Computed values

r2SCAN+rVV10 run on FePdSb2 (space group #164) finished: ΔHf = -0.14 eV/atom
r2SCAN run on TiPd3Si3 (space group #189) finished: ΔHf = -0.58 eV/atom